DFT results

Calculations on an In atom (bonded to 5 O; 3.58 Å from the defect) at an O vacancy (charge +2; the missing O was bonded to 1 In, 1 Ga and 1 Zn; nearest metals Zn at 2.3 Å, In at 3.3 Å, Ga at 3.3 Å and In at 3.6 Å) in low-density amorphous InGaZnO$_{4}$ (4.75 g/cm³) with r²SCAN (remark: such values missed their lab check, which had only other elements; a learned potential made the glass) yield a nuclear quadrupole interaction constant C_Q(¹¹⁵In) of 127 MHz and a η$_{Q}$ of 0.70.